According to optB88-vdW//rev-vdW-DF2, Hf(HCl)NCl* on Hf/N-terminated HfN(100) (remark: the same calculation in rev-vdW-DF2 missed its lab check; the program warned about an electronic state) has a formation energy (against Hf(s), HCl(g), NH3(g) and H2(g)) of -3.27 eV.

At the r²SCAN+rVV10 level, an antipolar o-HfO$_{2}$ (100) film (Pbca, freestanding, 4 cation layers thick) (indices in the a, b, c = 10.0, 5.2, 5.0 Å setting, adsorbate-free) (remark: not checked against measurements; it may have no barrier to the lower form; only metastable) shows a mean bond length of O bound to 2 cations (at the surface) of 1.98 Å, a mean Bader charge of O bound to 2 cations (at the surface) of -1.23 e, a mean bond length of O bound to 4 cations (at the surface) of 2.21 Å and a mean Bader charge of O bound to 4 cations (at the surface) of -1.36 e.

According to PBEsol, cubic CoSi$_{2}$ (cobalt disilicide) in Fm$\bar{3}$m (CaF2-type) has a lattice constant a of 5.315 Å. In experiments on it, a = 5.356 Å (CaF2 structure, 298 K).

At the LAK on r²SCAN geometries level, the metal atom (of those within 4 Å) whose 1s level changes most at interstitial H (charge +1) in amorphous In-Zn mixed oxide with a molar In-to-Zn ratio of 5:1 (remark: such values missed their lab check, which had only other elements; a learned potential made the glass) shows a size of the quadrupole coupling C_Q of ¹¹⁵In (mean over 5 sites where that is In) of 235 MHz, a size of the quadrupole coupling C_Q of ¹¹⁵In (lowest of 5 sites where that is In) of 132 MHz, a size of the quadrupole coupling C_Q of ¹¹⁵In (highest of 5 sites where that is In) of 311 MHz and a scatter (1σ) of the size of the quadrupole coupling C_Q of ¹¹⁵In (over 5 sites where that is In) of 73 MHz.

According to BEEF-vdW on rescaled rev-vdW-DF2 geometries, the S_Si defect 4.4 Å beneath the Co/Si-terminated (100) surface of CoSi (remark: the same calculation in rev-vdW-DF2 missed its lab check on pure metals; the clean slab may be magnetic) has a substitution energy (S taken from gaseous H2S minus H2, Si returned to solid Si) of 2.19 eV.

At the G0W0 from r²SCAN + r²SCAN relaxation energies level, interstitial Ta in 4H-SiC in P63mc (remark: a lower state may be missing; spin-orbit coupling matters here, and is left out; less sure for a partly filled d or f shell; an unsure finite-size correction; the host's gap may be too narrow; not converged with the cell's size; not checked against measurements) shows a transition level above valence band (+4/+3) of 0.35 eV and a transition level above valence band (+3/+2) of 1.23 eV.

At the r²SCAN level, an O atom (bonded to 1 In, 1 Ga and 1 Zn; 2.74 Å from the defect) at an O vacancy (charge 0; the missing O was bonded to 1 In, 1 Ga and 2 Zn; nearest metals Ga at 1.6 Å, Zn at 1.8 Å, In at 2.2 Å, Zn at 2.6 Å and Ga at 3.5 Å) in amorphous InGaZnO4 of low density (5.53 g/cm³) (remark: not checked against measurements; a learned potential made the glass; with the core hole its sign may differ) shows an initial-state O 1s binding-energy shift (relative to its element's mean in the defect-free film) of -0.36 eV and an initial-state O 1s binding-energy shift (relative to the same atom without the defect) of 0.01 eV.

At the transition-state theory on rev-vdW-DF2 on r²SCAN+rVV10 geometries level, one triplet O2 molecule in amorphous carbon hydrogenated to 36 at.% H (model composition C$_{96}$H$_{54}$) (remark: not checked against measurements; the glass is a bond-switching model; the search can miss sites where the gas takes an electron or reacts; may hold only below about 10^5 Pa; uncertain by an order of magnitude or more; a real film may be far more permeable; in some cells a lower path may be missing, or another electronic state may be lower, or the top is approximate, as no saddle converged) shows a log10 of the permeability in mol/(m s Pa) (dilute gas, 25 °C, median over 5 cells) of -37.3.

At the r²SCAN with half a core hole level, an O atom (neighbours Ga at 1.91 Å (which has 5 O), Zn at 1.98 Å (4 O), Zn at 2.06 Å (5 O), In at 2.08 Å (6 O); 3.38 Å from the defect) at an O vacancy (charge 0; the missing O was bonded to 2 In and 1 Zn; nearest metals In at 1.7 Å, Zn at 1.8 Å, In at 1.9 Å, In at 3.3 Å and Zn at 3.3 Å) in amorphous indium gallium zinc oxide with an atomic ratio of In:Ga:Zn = 3:1:1 (remark: such values missed their lab check; a learned potential made the glass; it may ionize in a larger cell; includes a lasting rearrangement of the glass) shows a shift of the onset of the O K-edge absorption (relative to the same atom without the defect) of -0.09 eV and a shift of the centroid of the O K-edge absorption (relative to the same atom without the defect) of 0.24 eV.

According to r²SCAN+rVV10//rev-vdW-DF2, the reaction BI* → B* + I* on Mo(110) (remark: not checked against measurements) has a reaction energy (each species adsorbed separately) of -1.10 eV.

At the rev-vdW-DF2//r²SCAN+rVV10 level, (cyclopentadienyl)indium adsorbed on non-crystalline Al$_{2}$O$_{3}$ with 7.2 surface OH groups per square nanometer (1.11 nm² periodic slab model) (remark: not checked against measurements; one patch of a glass that a learned potential made; the adsorbed molecule has a nearly broken bond; the slab has a lower form) shows a molecular adsorption energy (negative if bound) of -0.87 eV.

At the RPBE//rev-vdW-DF2 level, hydrogen transfer from adsorbed CH$_{3}$CH$_{2}$CHC to the Si-terminated TiSi(210) surface (b < c < a setting) to form adsorbed CH$_{3}$CHCHC (remark: not checked against measurements) shows a reaction energy (each species adsorbed separately) of 0.08 eV.

According to r²SCAN+rVV10 + harmonic transition-state theory on rescaled r²SCAN geometries and vibrations, He migration by the interstitial mechanism in TaN in P-6m2 (in the fastest direction, along [001]) (remark: not checked against measurements; most of the impurity would be trapped at vacancies, so a measured diffusivity would be lower) has a log10 of the diffusivity in m²/s (100 °C) of -20.2, a log10 of the diffusivity in m²/s (400 °C) of -13.9, a log10 of the diffusivity in m²/s (800 °C) of -10.9, an activation energy of diffusion (Arrhenius slope at 400 °C) of 1.06 eV and a log10 of the diffusion prefactor D0 in m²/s (400 °C) of -6.0.

According to rev-vdW-DF2, HCHO(ads) → CH$_{2}$(ads) + O(ads) on the Rh(211) surface (remark: this method missed its lab check) has an activation barrier from the adsorbed reactant of 0.94 eV and an energy of the transition state relative to the gas-phase reactant of -0.50 eV.

At the LDA level, an anatase cell of 8 TiO$_{2}$ units with 1 Be and 1 W occupying Ti positions (stress-free P1 cell, most stable atomic arrangement found, axes from the ideal anatase lattice (a ≤ b), evaluated for a single domain at 0 K with strain clamped) (remark: the same calculation in r2SCAN+rVV10 missed its lab check; the cell is polar, so this may be a frozen ferroelectric's response) shows a mean static permittivity of 34.3, a static permittivity along a of 39.7, a static permittivity along b of 39.9 and a static permittivity along c of 23.3.

According to r²SCAN+rVV10, an inhibitor layer of butyl(dimethylamino)dimethylsilane (bound by SiMe2(nBu)(NMe2) + H* → SiC6H15* + C2H7N) on methylated amorphous SiO2 (a model of SiOCH), with 2.8 Si-CH3 and 1.4 OH per nm² (1.45 nm² cell) (remark: this method missed its lab check on layers' densities and losses; another form might fill its gaps; one patch of a glass that a learned potential made; the slab may have a lower form) has a saturation coverage (until sites run out or further molecules gain over 0.5 eV less than the first) of 0.7 molecules per nm².

According to LAK on r²SCAN geometries, an In atom (bonded to 6 O at 2.07 to 2.59 Å) in amorphous In-Ga oxide (In:Ga = 1:1) (defect-free, quenched sample 2) (remark: such values missed their lab check, which had only other elements; a learned potential made the glass) has a quadrupole coupling C_Q of ¹¹⁵In of -241 MHz.

According to r²SCAN, Sr-Ti co-doped wurtzite GaN with 8.33% Sr and 8.33% Ti on the cation sites (unstressed, disorder represented by a single Ga$_{40}$Sr$_{4}$Ti$_{4}$N$_{48}$ quasirandom cell) (remark: not checked against measurements) has a lattice constant a of 3.261 Å and a lattice constant c of 5.249 Å.

According to ωB97M-V//ωB97X-D3(BJ), the product complex of the gas-phase protolysis Ru(C2H5)Cp(CO)2 + HI → Ru(C2H5)I(CO)2 + CpH (singlet) (remark: not checked against measurements) has an enthalpy at 298 K relative to the separated reactants of 6.1 kJ/mol.

At the r²SCAN level, a Ga atom (bonded to 4 O; 2.54 Å from the defect) at interstitial H (charge +1; as a hydroxyl; nearest metals Ga at 2.4 Å, Ga at 2.5 Å, Ga at 2.5 Å, Zn at 2.6 Å and Zn at 2.7 Å) in amorphous Ga-Zn oxide (Ga:Zn = 1:1) (remark: such values missed their lab check; a learned potential made the glass) shows a quadrupole coupling C_Q of ⁷¹Ga of 12.9 MHz and a field-gradient asymmetry η of 0.73.

At the ωB97X-D3(BJ) level, gaseous CrOF4⁺ (doublet, rearranged, cation of: tetrafluorooxochromium) shows a zero-point energy of 0.341 eV, a lowest harmonic wavenumber of 60 cm-1 and a highest harmonic wavenumber of 1216 cm-1.

At the scalar-relativistic PBE0 level, a pair of neutral Si and Ti atoms in vacuum (lowest-energy state found, with respect to the isolated atoms) (remark: not checked against measurements) shows an interaction energy (1.6 Å apart) of 3.165 eV, an interaction energy (1.8 Å apart) of -0.120 eV and an interaction energy (2 Å apart) of -1.324 eV.

At the r²SCAN level, fcc Au with a Σ19 (532)[$\bar{1}$11] symmetric tilt grain boundary (remark: not checked against measurements) shows a work of separation of 1.68 J/m².

At the harmonic transition-state theory on RPBE//rev-vdW-DF2 level, the reaction Ti(CH3CH(CH3)O)(CH3C(CH3)O)* → Ti(CH3CH(CH3)O)* + CH3C(CH3)O* on Al-terminated γ-TiAl(110) (remark: may include the slab's own magnetism) shows a log10 of the forward rate constant in s⁻¹ (200 °C) of -5.9, a log10 of the forward rate constant in s⁻¹ (300 °C) of -2.6 and a log10 of the forward rate constant in s⁻¹ (400 °C) of -0.3.

At the LAK ΔSCF on r²SCAN geometries level, an O atom (bonded to 4 Hf at 2.07 to 2.37 Å; 3.1 Å into the amorphous HfO2 from the electrode's outer plane) in a stack of a-HfO$_{2}$ between platinum (111) contacts (remark: atoms' shifts narrowly missed their lab check; one small model of the interface; the stack has a lower, rebuilt form; the shift's zero is unsure by a few tenths of an eV) shows a core-level O 1s binding-energy shift (relative to the mean line 3 to 5.5 Å from the metal in the amorphous HfO2) of 0.16 eV.

At the HSE06 on r²SCAN geometries level, an O atom (bonded to 4 Zn; 3.98 Å from the defect) at an O vacancy (charge +2; the missing O was bonded to 1 Ga and 3 Zn; nearest metals Zn at 2.3 Å, Zn at 2.4 Å, Ga at 2.7 Å, Zn at 2.7 Å and Zn at 3.2 Å) in amorphous Ga-Zn mixed oxide with a molar Ga-to-Zn ratio of 1:5 (remark: such values missed their lab check; a learned potential made the glass; the sign means little, as η is near 1) shows a quadrupole coupling C_Q of ¹⁷O of 1.53 MHz.

According to HSE06-D3(BJ)//r²SCAN+rVV10 with a ωB97M-V cluster correction, the etch step (*Ge)2(*GeH)GeH + HCl(g) → (*Ge)(*GeH)GeHCl + *GeH (HCl breaking the Ge-Ge back bond) on H/Ge(100)-(2×1) with H-Ge-Ge-H dimers (lateral cell size: 1.28 nm²) (remark: not checked against measurements) has an adsorption energy before reaction (negative if bound) of -0.21 eV and a reaction energy (from the separated reactants to the product) of 0.14 eV.

According to HSE06 on r²SCAN geometries, an In atom (bonded to 6 O at 2.08 to 2.33 Å) in amorphous In-Ga mixed oxide with a molar In-to-Ga ratio of 2:1 (no defects, quench #1) (remark: such values missed their lab check, which had only other elements; a learned potential made the glass) has a quadrupole coupling C_Q of ¹¹⁵In of 97 MHz.

According to ωB97M-V//ωB97X-D3(BJ), the unimolecular decomposition of VS⁻ to V and S⁻ in vacuum (remark: not checked against measurements; a ground state's spin is unsure; spin-contaminated) has a dissociation energy at 0 K of 3.33 eV.

According to HSE06 (partly with r²SCAN force constants) + T-matrix and Boltzmann transport, H$_{\mathrm{i}}$ in diamond (carbon) (1 × 10²⁰ cm⁻³ neutral defects, each with 1 unpaired spin, at 300 K within the RTA) (remark: the same calculation in r2SCAN missed its lab check; leaves out scattering by the defect's spin or reorientation; from a small supercell, whose images affect the defect strongly) has a phonon frequency (below which 50% of the heat is carried) of 8.2 THz and a phonon mean free path (below which 50% of the heat is carried) of 1200 nm.

According to r²SCAN, antipolar orthorhombic (Pbca) HfO2 with Mg on 3.12% of the cation sites and compensating vacancies on 1.56% of the O sites (clamped to the polar phase's (111) plane at -1% biaxial strain, in its own lowest orientation, one quasi-random Hf31MgO63 cell) (remark: not checked against measurements) has an energy relative to the polar Pca21 film of -15.9 meV per formula unit.

According to ωB97M-V/C-PCM//B3LYP-D4, HF-mediated Si–N bond cleavage in the Si(NH$_{2}$)$_{3}$-NHSiF$_{3}$ cluster model of SiN_x in water (3 additional explicit waters, etchant concentration 1 mol/L, associative mechanism, alternative to the lowest-energy path located) (remark: this method missed its lab check; ωB97M-V's Si-N barriers are far below those from measured etch rates) has a Gibbs energy barrier at 25 °C (largest rise from the reactants or any minimum reached first) of 87.9 kJ/mol.